DFT-r2SCAN predicts that a Ga dangling bond with three N back-bonds and added OH near the SiO2 interface on the polar faces of Al0.25Ga0.75N (0.5 Å from interface 1 on the Al0.25Ga0.75N side, metal-face Al0.25Ga0.75N(0001) in contact with SiO2) (remark: one site in one model; shallow levels aren't counted; a lower structure may be missing; the passivant also bonds to other atoms) has a stable charge state across the Al0.25Ga0.75N band gap of 0.00 e.